optB88-vdW on rev-vdW-DF2 geometries gives an ordered monolayer of the alkyne C8H6 (R-C≡CH → RCC* + ½ H2, R = phenyl) on clean molybdenum (110) surface (4.77 molecules per nm², 2 per cell) (remark: not checked against measurements) an average reaction energy per adsorbate (uncoated surface and gas as reference, negative = favourable) of -3.60 eV.
r²SCAN+rVV10 on rev-vdW-DF2 geometries gives an ordered monolayer of the phosphonic acid C12H27O3P (R-PO(OH)2 → RPO3* + H2, R = dodecyl) on clean copper (100) surface (5.26 molecules per nm², 2 per cell) (remark: not checked against measurements) an average reaction energy per adsorbate (uncoated surface and gas as reference, negative = favourable) of -1.72 eV and a φ (uncoated substrate) of 4.66 eV.
r²SCAN+rVV10 on rev-vdW-DF2 geometries predicts that an ordered monolayer of the silanetriol C12H12O3Si (O-H* + R-Si(OH)3 → O-Si(OH)2R* + H2O, R = biphenyl-4-yl) on hydroxyl-terminated α-Al2O3(0001) (bridging OH, 15.3 nm⁻²) (3.41 molecules per nm², 2 per cell) (remark: not checked against measurements; the silanes aren't cross-linked) has an average reaction energy per adsorbate (uncoated surface and gas as reference, negative = favourable) of -0.84 eV.
optB88-vdW on rev-vdW-DF2 geometries predicts that an ordered monolayer of the phosphonic acid C8H19O3P (R-PO(OH)2 → RPO3H* + H*, R = octyl, H* on a surface anion) on bare rutile TiO2(110) (5.23 molecules per nm², 2 per cell) (remark: not checked against measurements; sensitive to the slab's thickness; not every molecule is bonded to the surface; protons moved, so the layer isn't quite the equation's product) has an average reaction energy per adsorbate (uncoated surface and gas as reference, negative = favourable) of -2.87 eV.
BEEF-vdW on rev-vdW-DF2 geometries gives an ordered monolayer of the thiol C10H5F17S (R-SH → RS* + H*, R = 1H,1H,2H,2H-perfluorodecyl, H* on a surface anion) on bare m-HfO2(001) surface (2.53 molecules per nm², 2 per cell) (remark: not checked against measurements) an average reaction energy per adsorbate (uncoated surface and gas as reference, negative = favourable) of -1.99 eV.
optB88-vdW on rev-vdW-DF2 geometries gives an ordered monolayer of the sulfonic acid C4H10O3S (R-SO3H → RSO3* + ½ H2, R = butyl) on clean ruthenium (0001) surface (4.54 molecules per nm², 2 per cell) (remark: not checked against measurements) an average reaction energy per adsorbate (uncoated surface and gas as reference, negative = favourable) of -2.27 eV.
BEEF-vdW on rev-vdW-DF2 geometries gives an ordered monolayer of the thiol C8H18S (R-SH → RS* + H*, R = octyl, H* on a surface anion) on bare Cu2O(111) surface (4.84 molecules per nm², 3 per cell) (remark: not checked against measurements; a non-stoichiometric surface may be more stable; the molecules pull a cation off the surface, and may etch it) an average reaction energy per adsorbate (uncoated surface and gas as reference, negative = favourable) of -1.90 eV.